Computed values

## RhFe3 (P4/mmm)
r²SCAN results
real part of the dielectric constant at a wavelength of 633 nm: -0.41
dielectric loss factor ε″ at 633 nm wavelength: 27